Computed values

According to r2SCAN, Pt2InAl [P63/mmc] has a ρλ along the worst axis of 18.8 ×10⁻¹⁶ Ω m².
At the r2SCAN level, orthorhombic Au3Ga [Imm2, No. 44] shows an unscreened Drude plasma energy of 7.25 eV, a lowest bare plasma energy over all polarisations of 7.05 eV, a plasmonic quality factor −ε_1/ε_2 at 633 nm of 1.2, a solar absorptance at zero transmittance of 25 %, a visible light transmittance of a 10 nm film of 30 % and a bandwidth of hyperbolic dispersion of 0.00 eV.
At the r2SCAN level, orthorhombic W2Cr [Cmcm, No. 63] shows a volume of 14.5 Å3/atom.
According to r2SCAN shifted to the HSE06 gap, monoclinic Au2ScO4 [C2/c, No. 15] has a static refractive index n(0) of 2.79, a high-frequency dielectric constant of 7.76, an optical constant n at 589 nm of 3.01, a birefringence Δn at long wavelengths of 0.143, a refractive-index anisotropy at 589 nm of 0.764 and a threshold energy for direct absorption of 1 per micrometer of 1.92 eV.
At the r2SCAN+rVV10 level, AgBiSn2Se4 [P2/m] shows a Fermi-level DOS projected onto Ag 4d orbitals (per eV per Ag atom) of 0.037, a Fermi-level DOS projected onto Bi 6s orbitals (per eV per Bi atom) of 0.002, a Fermi-level DOS projected onto Bi 6p orbitals (per eV per Bi atom) of 0.10, a Fermi-level DOS projected onto Sn 5s orbitals (per eV per Sn atom) of 0.051, a Fermi-level DOS projected onto Sn 5p orbitals (per eV per Sn atom) of 0.046 and a Fermi-level DOS projected onto Se 4p orbitals (per eV per Se atom) of 0.072.
According to r2SCAN+SOC, orthorhombic RbLiLa2Se4 [Cmcm, No. 63] has a spin splitting of the valence band of 0.00 meV, a valence-band spin-splitting strength α_v of 0.00 eV Å, a conduction-band spin splitting Δ_c of 0.00 meV and a spin-splitting coefficient α for conduction electrons of 0.00 eV Å.
According to r2SCAN+U, monoclinic ZrMoO4 [C2/m, No. 12] has a net magnetic moment μ of 0.00 μB/atom.
According to r2SCAN, Pd2Ag4Au3 [C2/m] has an average QTAIM atomic volume of Pd of 16.1 Å^3, an average QTAIM atomic volume of Ag of 15.7 Å^3 and an average QTAIM atomic volume of Au of 18.6 Å^3.
According to r2SCAN, monoclinic Co2P [Pm, No. 6] has an elastic stiffness constant C44 of 119 GPa, an elastic stiffness constant C55 of 84.6 GPa, an elastic stiffness constant C66 of 127 GPa, an elastic stiffness constant C15 of 9.2 GPa, an elastic stiffness constant C25 of 4.4 GPa and an elastic stiffness constant C35 of -8.9 GPa.
At the r2SCAN level, SrRh4Sb2 [P42/mnm] shows a bare plasma frequency ω_pl of 3.55 eV, an rms band velocity at the Fermi level of 3.79 ×10⁵ m/s, a ρλ of 15.5 ×10⁻¹⁶ Ω m², a minimum plasma frequency of 2.48 eV, a Drude plasma energy (maximum over directions) of 5.05 eV and a product of resistivity and electron mean free path along the most favourable axis of 7.52 ×10⁻¹⁶ Ω m².
At the r2SCAN level, tetragonal Ca2Pd3CuSn4 [P-4m2, No. 115] shows an electric field gradient V_zz at Ca of 0.78 ×10²¹ V/m², an asymmetry parameter η of the Ca EFG tensor of 0.26, a magnitude of C_Q(Ca) of 0.766 MHz, a highest nuclear quadrupole resonance frequency of calcium of 0.163 MHz, an electric field gradient V_zz at Cu of 0.68 ×10²¹ V/m² and an asymmetry parameter η of the Cu EFG tensor of 0.00.
At the r2SCAN level, monoclinic Ba2CaAmO6 [P21/c, No. 14] shows a first-neighbor distance r(Am–O) of 2.05 angstrom, a first-neighbor distance r(Ca–O) of 2.30 angstrom and a first-neighbor distance r(Ba–O) of 2.69 angstrom.